First-principles data

CH3CH2O(ads) on CO-precovered Ir(111) with a CO areal density of 7.8 × 10^14 cm⁻², periodic surface cell of 1.03 square nanometres
functional: rev-vdW-DF2
net atoms-in-molecules (AIM) charge of the adsorbate: -0.33 e
ΔΦ_ads: -0.31 eV
highest-frequency harmonic mode of the adsorbate: 3044 cm-1

Mo(acac)3 on the B-covered Mo(110) surface (B coverage 24.0 nm⁻²), 1.75 nm² cell, acac: acetylacetonate
functional: rev-vdW-DF2
remark: the search may have missed a lower arrangement of the layer
net atoms-in-molecules (AIM) charge of the adsorbate: -0.92 e
ΔΦ_ads: -1.69 eV
highest-frequency harmonic mode of the adsorbate: 3122 cm-1